Computed values

AlCrZr (Amm2, no. 38) / HSE06 / theoretical band gap 0.00 eV
Na$_2$PaPuSe$_4$ (P2/m, no. 10) / r2SCAN+rVV10 / states at Fermi level with spin-orbit coupling 0.40 per eV per atom
Au$_4$CeSi$_2$ (Cmmm, no. 65) / HSE06 / theoretical band gap 0.00 eV
C14H8Br2F2O2 (P21/c) / HSE06 / theoretical least direct gap 4.88 eV / theoretical band gap with spin-orbit coupling 4.88 eV
CoSi$_3$Zr (Cmmm, no. 65) / r2SCAN / mean Bader basin volume (Zr) 13.8 Å³ / mean Bader basin volume (Co) 14.8 Å³ / mean Bader basin volume (Si) 15.2 Å³
Cd$_2$F$_9$MgTl$_3$ (P-3m1, no. 164) / r2SCAN / electrons per atom (filled shells, F 2p) 5.7 / band centre from the valence band top (filled shells, F 2p) -2.20 eV
AlBa$_2$Pt$_2$ (R-3m, no. 166) / r2SCAN+rVV10 / mean Bader charge (Ba) 0.84 e / mean Bader charge (Pt) -1.77 e / mean Bader charge (Al) 1.85 e
Ru2NbGe (I4/mmm) / r2SCAN / electrons per atom (filled shells, Ru 4d) 7.4 / band centre from the Fermi level (filled shells, Ru 4d) -2.92 eV / electrons per atom (filled shells, Nb 4d) 4.0 / band centre from the Fermi level (filled shells, Nb 4d) -3.65 eV / electrons per atom (filled shells, Ge 4s) 1.3 / band centre from the Fermi level (filled shells, Ge 4s) -10.17 eV
Co$_3$Ir (Pmm2, no. 25) / r2SCAN / reflectance (450 nm) 68 % / reflectance (550 nm) 66 % / reflectance (633 nm) 67 % / reflectance (650 nm) 68 %
NNdO$_4$ (Pcca, no. 54) / r2SCAN+rVV10 shifted to the HSE06 gap / refractive index at 589 nm (along a) 1.86 / refractive index at 589 nm (along b) 2.00 / refractive index at 589 nm (along c) 1.86
AgCa$_2$Si$_3$Zn$_4$ (P-4m2, no. 115) / r2SCAN / field gradient Vzz (Ca) -1.21 ×10²¹ V/m² / field gradient's asymmetry (Ca) 0.95 / quadrupole coupling size (Ca) 1.19 MHz / highest NQR line (Ca) 0.230 MHz / field gradient Vzz (Ag) -3.49 ×10²¹ V/m² / field gradient's asymmetry (Ag) 0.00
Tl$_2$O (thallium(I) oxide) (R-3m, no. 166) / r2SCAN+rVV10 / hole mass (in the ab plane) 0.49 m_e / hole mass (along c) 0.28 m_e
Sr2ScNi3As4 (P-4m2) / r2SCAN / nearest neighbours (Ni–As) 2.39 Å / nearest neighbours (Sc–As) 2.63 Å / nearest neighbours (Sr–As) 3.20 Å
BiCsO$_8$S$_2$ (R-3, no. 148) / r2SCAN / mean Bader charge (Cs) 0.93 e / mean Bader charge (Bi) 2.21 e / mean Bader charge (S) 4.06 e / mean Bader charge (O) -1.41 e
Cr$_2$P$_3$ (C2/m, no. 12) / r2SCAN (remark: metallic, and in good metals electrons carry most of the heat) / bulk over shear modulus 1.14 / longitudinal sound speed 6.81 km/s / transverse sound speed 4.33 km/s / mean sound speed 4.76 km/s / Debye temperature 580 K / minimum lattice thermal conductivity 1.4 W/(m K)
Ag$_6$O$_8$SeSi (I4$_1$/amd, no. 141) / r2SCAN / interband ε2 (3 eV) 2.0 / interband ε2 (5 eV) 2.7